First-principles data

formula & symmetry & case & theory & remark & result \\
\hline
PtAg & Pmmn & (010) surface, 7.1 Å film & PBEsol & - & mean density of states in a window of roughly ±0.2 eV centred on EF 0.621 states/eV per atom \\
AlBiSe & P21/m & - & optB88-vdW & doubtful: it includes the strain energy of another functional's geometry & ΔHf -0.49 eV per atom \\